First-principles data

compound & system & theory & remark & lower bound of log10 of the TiN(100)-to-Si$_{3}$N$_{4}$ uptake-rate ratio at 350 °C & upper limit of the base-10 logarithm of the uptake rate on TiN(100) relative to Si$_{3}$N$_{4}$ at 350 °C \\
\hline
bare TiN(100) versus amorphous Si3N4 with 4.3 NH2 and 4.3 NH per nm² & initial uptake of RuO4 after the inhibitor 1,2,4-triazole (100 Pa; a full layer wherever it stays), precursor at 10 Pa & transition-state theory on rev-vdW-DF2//r²SCAN+rVV10 (no better than guessing on published processes) & this method missed its lab check on sticking probabilities; first steps on ideal surfaces, not a film's selectivity; one patch of a glass that a learned potential made; the limits are for a further step that takes 1 s or no time; the slab has a lower form; this approach missed its lab check on selectivity; uptake on TiN(100) is rough & -6.1 & -3.8 \\